DFT results

With r2SCAN+rVV10 on r2SCAN geometries, we obtain for the recoil ejection of SiF2 from the surface of a-SiO$_{2}$ with free OH (reconstructed) + 5.5 HF nm⁻² (COM kick to SiF$_{2}$ along the outward normal, 2 Si-O bonds to slab, group's Si at depth 2.10 Å from topmost atom, A$_{cell}$ = 1.45 nm², T = 0 K) (remark: not checked against measurements; a learned potential made the glass) a frozen-geometry removal energy E$_{rem}$ of neutral SiF$_{2}$ of 10.74 eV.

Calculations on a complex of a Ta atom occupying a Hf lattice site and a Mg atom occupying a Hf lattice site in HZO (Pc, No. 7) (polar orthorhombic phase, Hf and Zr in alternate (001) planes, charge 0, spin 1/2, about C1 symmetry, nucleus: Mg with 6 O at 2.08 to 2.29 Å, part of the defect, 2.1 Å from the atom with the most spin) with PBEsol on HSE06 geometries yield a C$_{Q}$(²⁵Mg) of 4.64 MHz and a N↑ − N↓ in the atom's Voronoi cell of -0.004 electrons.

Calculations on H-covered GaAs(110) at a coverage of 17.7 H atoms/nm², starting from the clean surface (1.35 nm^2 surface supercell) with r2SCAN+rVV10 (remark: a rebuilt layer, which a real surface needn't reach) yield a ⟨q$_{Bader}$⟩ before modification, surface Ga sites taking up 1 added H of 0.70 e, a q_Ga from Bader analysis, averaged over surface Ga with 1 bonded added H, after modification of 0.87 e, an average initial length of the Ga–As back bonds left unbroken by the modification, for surface Ga atoms that bond to 1 added H of 2.438 Å and a ⟨d(Ga–As)⟩ of the intact back bonds after modification for surface Ga bonded to 1 of the added H atoms of 2.453 Å.

Calculations on an excess Ba atom dissolved in porous OSG (SiCOH) at two methyl groups per three Si (charge 0 e, most stable site in each amorphous cell, cell-averaged) with DFT (r2SCAN) (remark: the glass is a bond-switching model) yield a Bader charge of Ba of 1.66 e and a total magnetisation of 0.0 μB.

With DFT (r2SCAN), we obtain for cubic SrTiO3 (Pm-3m) with Ta on 12.5% of the Ti sites (2.1×10²¹ cm⁻³) (periodic array of neutral dopants, at the undoped r2SCAN lattice, no spin-orbit coupling) (remark: not checked against measurements; forms that distort the whole host were lower) a penetration of the Fermi level into the conduction band of the impurity-free host with as many electrons in a uniform positive background of 0.227 eV.

With r2SCAN + defect scattering theory, we obtain for F at a vacancy of Ni near Ni on Al's site in Ni2Al3 (P-3m1) (replacing one 1a Al atom) (remark: not checked against measurements) a Tr(Δρ$_{0}$)/(3c) (c → 0) of 39.0 μΩ cm per at.%, an a-axis residual resistivity per atomic percent in the dilute limit of 32.9 μΩ cm per at.% and an out-of-plane (c-axis) residual resistivity per at.%, dilute limit of 51.2 μΩ cm per at.%.

Calculations on fragmentation of the vapor-phase pyridine complex WOCl$_{4}$(C5H5N) on electron capture into Cl⁻ and WOCl$_{3}$(C5H5N) (py: pyridine) with B2GP-PLYP-D3(BJ)//ωB97X-D3(BJ) (remark: not checked against measurements) yield a thermochemical onset at 0 K of -0.93 eV.

Calculations on the reaction NH3* → NH2* + H* on Ru(0001) precovered with 1.3 hfac per nm² (1.59 nm² cell, hfac: hexafluoroacetylacetonate) with optB88-vdW//rev-vdW-DF2 (remark: the same calculation in rev-vdW-DF2 missed its lab check on clean surfaces' barriers; the clean surface's cell may differ in width) yield a transition-state destabilisation relative to the clean surface, both energies referenced to the gas (positive = less stable) of -0.17 eV.

With r2SCAN + one-dimensional multiphonon theory with HSE06 coupling, we obtain for a complex of H in an interstitial position and an O atom occupying a N lattice site in gallium nitride (total magnetic moment 1 μB for q = +1 and 0 μB for q = 0, metastable configuration at q = +1) (remark: one charge is never the lowest (negative U); the pair isn't bound at some charges; such values missed their lab check badly, and real capture can be far faster) a direct multiphonon hole capture cross-section at 300 K, charge state 0 of 6.2e-15 cm².

With PBEsol on HSE06 geometries, we obtain for a complex of an Y atom occupying a Hf lattice site and a N atom occupying an O lattice site in monoclinic hafnium oxide (charge -1, spin 1/2, on the O site with 4 Hf at a mean 2.20 Å, about C1 symmetry, nucleus: Hf with 6 O at 2.04 to 2.30 Å and 1 N at 2.15 Å, 2.15 Å from the atom with the most spin) (remark: this charge is never the stable one) a N↑ − N↓ in the atom's Voronoi cell of -0.003 electrons.

Calculations on a Zn atom occupying a Si lattice site in zinc-blende GeSi (chemically ordered alloy, total spin moment of 1 μ_B in the -1 charge state and 0 μ_B in the -2 charge state) with DD-r2SCAN (remark: from an extrapolated curve; such values missed their lab check) yield a Franck–Condon energy E$_{FC}$ in final charge state -1, from the ground-state geometry of initial charge state -2 of 0.03 eV and a Huang–Rhys S of the final charge state -1 after a vertical transition at the geometry of charge state -2 of 2.3.

Calculations on B at the Ru(0001)/TiN(001) coincidence interface (1 solute per 1.01 nm², 16:11 surface unit cell match, twist angle 4.3°, TiN strain 3.1% and -0.2%) with DFT-PBEsol (remark: the same calculation in r2SCAN missed its lab check; an idealized interface, with no sites tried inside the TiN) yield a Rice-Wang embrittlement energy per solute atom, signed negative for embrittlers and positive for cohesion enhancers, solute ending up on the TiN fracture surface of 2.26 eV.